Calculated properties

[PET-OMat-S (machine-learned potential)] RhCo7 [C2/m], -1% uniaxial strain along [001]: strain energy per atom = 0.866 meV per atom, uniaxial normal stress (compression negative) = -2.357 GPa
[rigid-ion Morse (force field)] MgCoO2 [R-3m], under an applied pressure of 6 GPa: volume = 9.2 A^3/atom
[DFT (PBE)] CaTaNb2O6 [Amm2], -4.5% biaxial strain in (100), no Poisson relaxation: DOS near EF (about ±0.2 eV) = 0.414 states/eV per atom
[DFT (PBEsol)] CdZnF4, atomically thin sheet, uniaxial strain of +1.2% parallel to the shortest primitive vector: ionisation energy = 8.75 eV
[DFT (PBE)] Ba2ZrPbO6 [P4/mmm]: computed direct band gap = 0.547 eV
[DFT (PBE)] LiCrAsBr [P3m1]: lowest optical phonon frequency at Γ (imaginary shown as negative) = 83.83 1/cm
[DFT (PBE)] PbZnSe2, atomically thin sheet, biaxial strain ε∥ = +3%: strain energy per atom = 13.97 meV per atom, mean normal membrane stress (tension positive) = 2.003 N/m
[DFT (PBE)] NbTa2O6 [P-3m1], +1.2% (0001) biaxial strain: volume = 10.5 A^3/atom
[rev-vdW-DF2] Sn3CdO4 [P4mm], fixed Sn3MgO4 cell: computed direct band gap = 1.313 eV
[AM05] CuIn2 [Fm-3m]: lowest optical phonon frequency at Γ (imaginary shown as negative) = 127.1 1/cm
[DFT (PBE)] ZrSiC2 [P3m1], +3% uniaxial strain along [1-100], other dimensions held (remark: doubtful): low-frequency dielectric constant = 22.2
[DFT-LDA] w-boron nitride [P63mc]: compression modulus = 409 GPa; vs measured: bulk modulus = 400 GPa (wurtzite, 300 K)
[DFT (PBE)] BaSrTi2O6 [P4mm], -1.6% biaxial strain in the (001) plane: strain energy per atom = 5.141 meV per atom, average in-plane stress (σxx + σyy)/2 (tensile > 0) = -3.780 GPa
[DFT (PBEsol)] Rb4KNaAu2O2 [P4/mmm], -4.5% biaxial strain in (001), no Poisson relaxation: average in-plane stress (σxx + σyy)/2 (tensile > 0) = -2.873 GPa
[r2SCAN meta-GGA] PdHfO3 [R-3]: DOS near EF (about ±0.2 eV) = 1.060 states/eV per atom
[r2SCAN+rVV10] Sr2NbRuO6 [I4/m]: magnetic moment per atom = 0.10 Bohr magnetons per atom
[optB88-vdW] Ta2Nb3N5 [R-3m]: DOS near EF (about ±0.2 eV) = 0.466 states/eV per atom
[PBE+U] HfTi3O8 [P2/m], -1.5% biaxial strain in (100), no Poisson relaxation (remark: doubtful): electron effective mass m* = 0.80 m_e
[DFT (PBEsol)] Mg4VN4 [P-43m], antiferromagnetic order between adjacent (111) planes: crystal density = 3.113 g/cc, average nearest-neighbor distance = 2.043 angstrom
[GFN1-xTB (tight binding)] Bi4Te2Se [R-3m] (remark: without LO-TO splitting): ω_max(Γ) = 186 1/cm
[DFT (PBE)] Sc3InN4 [P21/m], under uniaxial strain of +0.75% in the [100] direction: volume = 11.9 A^3/atom
[r2SCAN meta-GGA] Ba2SnRuO6 [Fm-3m]: magnetic moment per atom = 0.21 Bohr magnetons per atom
[SevenNet-l3i5 (machine-learned potential)] PbZn4Se3Te2 [R3m]: volume = 28.5 A^3/atom
[DFT (PBEsol)] SnWO5 [Pmc21]: volume = 16.0 A^3/atom
[vdW-DF2] MgCd3O4 [P-43m] (remark: doubtful): harmonic average of the effective mass of holes over crystal directions = 2.463 m_e
[r2SCAN meta-GGA] Ti4C3N [Pm-3m], under uniaxial strain of +3% in the [001] direction: DOS near EF (about ±0.2 eV) = 0.209 states/eV per atom, strain energy per atom = 12.32 meV per atom, uniaxial normal stress (compression negative) = 12.59 GPa
[LAK] Na2AgSn [P63/mmc], under uniaxial strain of +2.25% in the [0001] direction: DOS near EF (about ±0.2 eV) = 0.511 states/eV per atom
[DFT-LDA] HfOsSi [P-62m]: volume = 15.2 A^3/atom
[DFT (PBEsol)] germanium oxide [Fddd] (remark: doubtful): harmonic average of the effective mass of holes over crystal directions = 2.434 m_e
[DFT (PBE)] NiAuPb4 [I422]: volume = 24.7 A^3/atom
[HSEsol] barium iron molybdenum oxide [P4/mmm], P4/mmm atomic arrangement with 33% mixed pairs: computed Eg = 0.00 eV
[MACE-MPA-0+D3(BJ) (machine-learned potential)] MgZnO2 [R-3m]: volume = 9.6 A^3/atom